Ru (0001), bare, reaction MoO2Cl2 → MoO2Cl* + Cl* at a full inhibitor layer of butylphosphonic acid (bound by BuPO3H2 → PC4H10O3* + ½ H2; 5.7 per nm²), less one molecule per cell,, at a gas pressure of 10 Pa, in a 1.57 nm² simulation cell by transition-state theory on optB88-vdW//r²SCAN+rVV10 (remark: not checked against measurements; from a constrained structure, not a true saddle; the reference layer relaxed to a lower form; with estimated vibrations) => activation energy for reaction out of the adsorbed state from the Arrhenius equation at 400 °C 0.31 eV, log10 of the rate constant from the adsorbed state in s⁻¹ at 400 °C 10.9, log10 of the backward rate constant (s⁻¹) at 400 °C 13.1, log10 of the one-way (forward) rate per site in s⁻¹ at 400 °C, with no reverse reaction 4.2
amorphous In-Ga-Zn oxide (In:Ga:Zn = 2:1:1), O atom (bonded to 2 In and 1 Ga; to 3 In and 1 Ga without the defect; 3.38 Å from the defect) at interstitial H (charge -1; as a hydroxyl; nearest metals Zn at 2.5 Å, Zn at 2.6 Å, Ga at 2.7 Å, In at 2.8 Å and Ga at 3.0 Å) by r2SCAN (remark: not checked against measurements; a learned potential made the glass; the structure isn't a minimum in HSE06; metals trap two of the electrons, and in HSE06 such forms are almost never as stable as charge +1; includes a lasting rearrangement of the glass; without the cell's charged background, about 0.2 eV higher per unit of positive charge; with the core hole its sign may differ) => O 1s binding energy shift without final-state effects, relative to the O average in the defect-free film -0.36 eV, O 1s binding energy shift without final-state effects, relative to the same atom in the absence of the defect -0.64 eV
gallium-doped germanium (Fd-3m) with a substitutional dopant concentration of 3.4×10²⁰ cm⁻³ (0.781 at.%), periodic dopants in the neutral charge state, undoped r2SCAN lattice vectors, spin-orbit effects omitted, bottom of the conduction band taken at L by LAK on r²SCAN geometries (remark: not checked against measurements) => number of free holes per dopant atom 1
W (tungsten) (No. 229), step running along the [11̄1] direction on the (110) facet, unreconstructed, monatomic step, from vicinal (3 2 1̄), terrace width 6.4 Å by r²SCAN+rVV10 on rescaled PBEsol geometries (remark: such dipoles came out smaller than the few measured ones) => step-edge dipole p_step per unit cell along the step (positive if the work function drops) 0.211 D
Ge-doped antipolar orthorhombic Pbca Hf₀.₅Zr₀.₅O₂ with 9.38% of the cation sites occupied by Ge, zero stress, one Zr₁₅Hf₁₄Ge₃O₆₄ special quasirandom structure (SQS) by r2SCAN (remark: not checked against measurements) => total energy difference with respect to the polar Pca2_1 polymorph 43.5 meV per formula unit
Al₃Zr (zirconium trialuminide) (No. 221), migration of a lattice Al atom into a neighboring V_Al site, 2.89 Å hop along (0.5, 0.5, 0) in fractional coordinates by r2SCAN (remark: not checked against measurements) => forward hop barrier 1.00 eV
F/GaN(0001) at θ = 0.75 F per surface Ga, surface N atom (bonded to 4 Ga; 2.3 Å below the surface's top heavy atom; one of 7 alike) by HSE06 ΔSCF on r²SCAN+rVV10 geometries (remark: its lab check passed, but had no case like this; the slab has an unscreened polarization field; the slab's own field lowers the top's lines by roughly 0.2 eV against the substrate's) => ΔBE(N 1s) vs. the substrate peak 0.07 eV
a-InGaZnO₄ (cooling rate 270 K/ps), In atom (neighbours O at 2.07, 2.09, 2.09 and 2.10 Å; nearest metal Ga at 3.17 Å; 2.27 Å from the defect) at an O vacancy (charge +1; the missing O was bonded to 2 In and 1 Ga; nearest metals Ga at 2.0 Å, In at 2.3 Å, In at 2.6 Å, Zn at 2.8 Å and In at 3.1 Å) by HSE06 on r²SCAN geometries (remark: not checked against measurements; a learned potential made the glass; this method's Ga and In couplings were 30 to 70% too small in two measured radicals; the isotropic part lacks core polarization; this form is never the stable one in HSE06) => isotropic part of the ¹¹⁵In hyperfine tensor 1007 MHz, principal ¹¹⁵In hyperfine coupling constant of least magnitude 965 MHz, principal hyperfine parameter Aii of ¹¹⁵In (second largest in magnitude) 967 MHz, ¹¹⁵In hyperfine coupling tensor principal component (largest in magnitude) 1089 MHz
Ge (germanium) (No. 227), Ge-site Sn impurity at the 30-degree Shockley partial dislocation, Burgers vector 1/6⟨112⟩, line along ⟨110⟩, glide plane (111), core structure: glide set, with its core atoms paired along the line, one defect per 16.1 Å of line by r2SCAN => dNN(Sn) at the dislocation core, q = 0 2.58 Å, Löwdin atomic charge of Sn at the dislocation core (defect charge state 0) 0.26 e, distance r from the core center, most stable site, charge state 0 3.3 Å, excess Voronoi volume, in the undecorated dislocation core, of the lowest-energy site for defect charge 0 5.8 %
H₂O adsorbed on fluorinated rutile TiO₂(110) with 5.2 terminal and 5.2 bridging F per nm², associative (non-dissociative) adsorption at 0.87 nm⁻² by rev-vdW-DF2//r²SCAN+rVV10 (remark: not checked against measurements; depends on the slab's thickness; the surface is metastable, as it has a lower form) => Ead (negative values indicate attraction to the surface) -0.40 eV
the reactant complex of the gas-phase reaction HfCpCl3 + Si(OCH3)(OSiH3)3 → Hf(CH3O)Cl3 + Si(OSiH3)3(cyclo[CHCHCHCHCH]), singlet; second reactant: a molecular model of a methoxy group; surface modeled: silica by ωB97X-D3(BJ) => r_Si–C (bond formed during the reaction) 3.45 Å, MBO(Si–C) for the bond formed during the reaction 0.00
second transition state in the aqueous cleavage of the Si-O bond of Si(OH)2-O in the ring Si(OH)2O(SiH2O)3 (a cluster model of SiO2) by water, 3 further explicit waters, in pure water, associative path; at this point: 2 H transfers by ωB97M-V/SMD//B3LYP-D4 => Si-O Wiberg bond order (bond to the leaving group) 0.62, IAO partial charge of the central Si 1.87 e, charge of the departing O atom in the intrinsic atomic orbital basis -1.01 e
decomposition of adsorbed CHCHCHCCH to adsorbed CHCHCHC and adsorbed CH on Co/Si-terminated CoSi(100) by harmonic transition-state theory on rev-vdW-DF2 (remark: this method missed its lab check on barriers) => log10 kf(200 °C) in s⁻¹ 0.3, log10 kf(300 °C) in s⁻¹ 2.6, log10 kf(400 °C) in s⁻¹ 4.3, log10 of the reverse rate coefficient in s⁻¹ per surface site at 300 °C, for unit coverages of the reacting species 1.3
otherwise H-covered Si(001)-2×1 with unrebonded SB steps, reaction H2O(g) → OH* + H* (dissociative adsorption) at two neighbouring atoms of a step's edge (bare Si and bare Si), 4.73 nm² cell by RPBE//r²SCAN+rVV10 (remark: not checked against measurements) => adsorption energy prior to reaction, negative for binding -0.47 eV, ΔE_rxn from the separated reactants to the product -2.39 eV
the gas-phase reaction MoOF3 → MoF3 + O by PBE0-D3(BJ) (remark: not checked against measurements) => ΔrH(298 K) 563.7 kJ/mol, reaction entropy change, ΔSr, at 298 K and 1 bar 124 J/(mol K)
SbO(OH)⁺ + OH⁻ channel in the electron-impact ion-pair dissociation of gas-phase SbO(OH)₂ by B2GP-PLYP-D3(BJ)//ωB97X-D3(BJ) (remark: not checked against measurements) => 0 K thermochemical limit for the reaction 9.84 eV